Rb$_3$Hg$_2$F$_7$ [I4/mmm, tetragonal]; DFT-r2SCAN; shortest Hg–F distance: 2.24 Å; shortest Rb–F distance: 2.70 Å
CrWO$_4$ [P2$_1$/c, monoclinic]; r²SCAN+U; m$_e$* (DOS): 0.54 m0; electron effective density of states (Nc) at room temperature: 1e+19 per cm³; energy separation to the next conduction band of the same spin: 1.26 eV; energy separation to the opposite-spin conduction band minimum: 0.91 eV; m$_h$: 1.6 m0; m*$_{DOS}$,h: 4.1 m0
Sr$_2$BiAs$_2$ [P4/mbm, tetragonal]; r²SCAN+rVV10; Bi 6s PDOS per atom integrated over occupied states: 1.9; Bi 6s-band center vs. E$_F$ (occupied states): -10.58 eV; Bi 6p PDOS per atom integrated over occupied states: 3.2; Bi 6p-band center vs. E$_F$ (occupied states): -2.40 eV; As 4s PDOS per atom integrated over occupied states: 1.8; As 4s-band center vs. E$_F$ (occupied states): -9.58 eV
Hf$_4$In$_5$Ga$_2$ [P2/m, monoclinic]; DFT-r2SCAN; nearest-neighbour spacing d(Ga–Ga): 2.63 Å; shortest In–Ga distance: 2.84 Å; shortest Hf–Ga distance: 2.85 Å; nearest-neighbour spacing d(In–In): 2.98 Å
NaScBr3 [P-1]; r²SCAN+rVV10; electron m* at 17° relative to [110]: 6.4 m0; conduction-band effective mass at 17° from the c axis: 26 m0; effective mass of conduction electrons along a direction inclined 25° to the reciprocal lattice vector a*: 38 m0
Pu$_3$PtIn$_3$Ge$_2$ [P-62m, hexagonal]; DFT-r2SCAN; PDOS(E$_F$) of germanium 4p orbitals per eV per atom of Ge: 0.066
TiV$_2$Pt$_9$ [P4/mmm, tetragonal]; DFT-r2SCAN; shortest V–Pt distance: 2.75 Å; nearest-neighbour spacing d(Pt–Pt): 2.76 Å; shortest Ti–Pt distance: 2.76 Å
Ba3ZnW2O9 [C2]; r²SCAN+U; Curie–Weiss temperature: 13 K